Calculated properties

With PBE0, we obtain for Co replacing Ga in rock-salt GaN (Fm-3m) (doped with 6.25% cobalt) a calculated maximum gap around the Fermi energy of 2.752 eV and a calculated energy separation between the highest filled and lowest empty states of 2.752 eV. When undoped GaN (P63mc) is measured, the band gap is 3.4 eV (bulk).